BaHfRuAs2 (space group I-4m2, No. 119) by PBEsol → D(E) averaged from about 0.2 eV below to about 0.2 eV above EF 0.526 states/eV per atom, free-carrier plasma energy averaged over all directions 3.400 eV, in-plane Drude plasma frequency 3.985 eV, bare c-axis plasma frequency ωp,c 1.709 eV, ⟨ρλ⟩ (orientational average) 19.58 10⁻¹⁶ Ω m², bulk resistivity × MFP, basal plane 14.43 10⁻¹⁶ Ω m²
BaRh2As2 (space group I4/mmm, No. 139), on the lattice of BaRh2P2 by HSE06 (remark: without LO-TO splitting) → highest-frequency Γ mode without LO–TO splitting 294 1/cm